Q: What does r2SCAN+rVV10 give for the 180° (010) wall between ferroelectric domains of Pca21 orthorhombic ZrO2 (with the tetragonal pattern reversed and the polar layers shifted by half a cell, strained across the polar axis by -3% along a and 0% along b) (remark: not checked against measurements)?
A: The wall energy is 318.9 mJ/m², the change in polarization across the wall (with oxygen staying in its cation tetrahedron) is 115.8 μC/cm² and the expansion across the wall is 2 pm.

Task: estimate the DFT (PBEsol) result for the 180° domain wall on (010) in polar orthorhombic (Pca21) HfO2 (with the tetragonal pattern kept and the polar layers shifted by half a cell, at -2% biaxial strain across the polar axis) (remark: not checked against measurements).
Answer: wall energy 416.3 mJ/m², barrier for the whole wall to move one step (with oxygen staying in its cation tetrahedron) 119.8 mJ/m² and change in polarization across the wall (with oxygen staying in its cation tetrahedron) 120.9 μC/cm²

Task: estimate the DFT (PBEsol) result for the 180° (010) wall between ferroelectric domains of Pca21 orthorhombic Hf0.5Zr0.5O2 (with the tetragonal pattern reversed and the polar layers in register, which is locally Pbca, cations ordered in planes that alternate along a) (remark: not checked against measurements).
Answer: wall energy -24 mJ/m², barrier for the whole wall to move one step (with oxygen staying in its cation tetrahedron) 514.6 mJ/m² and change in polarization across the wall (with oxygen staying in its cation tetrahedron) 109.0 μC/cm²